Computed values

r2SCAN+rVV10 predicts that 1L-NbOBr<sub>2</sub> in the NbOI<sub>2</sub>-type phase (relaxed from a polar initial structure) (remark: not checked against measurements) has a thickness from atomic positions (z<sub>max</sub> − z<sub>min</sub>) of 4.21 Å, an in-plane 2D electric polarization of 130 pC/m and an effective charge per metal atom averaged over the polar displacement of 9.8 e.
r2SCAN+rVV10 predicts that an NbOI2-type monolayer of NbOCl2 (relaxed from a polar start) (remark: not checked against measurements) has a thickness from atomic positions (z<sub>max</sub> − z<sub>min</sub>) of 3.90 Å, an in-plane 2D electric polarization of 144 pC/m and an effective charge per metal atom averaged over the polar displacement of 9.8 e.
r2SCAN+rVV10 predicts that single-layer CuInP<sub>2</sub>S<sub>6</sub> with the CuInP<sub>2</sub>S<sub>6</sub> structure (relaxed from a polar start, dipole pointing up) (remark: not checked against measurements; another form is lower than the polar one) has a thickness from atomic positions (z<sub>max</sub> − z<sub>min</sub>) of 3.36 Å, a 2D sheet polarization normal to the plane (positive toward the top) of 4.290 pC/m and an electrostatic potential step ΔV (upper minus lower vacuum) of 0.485 V.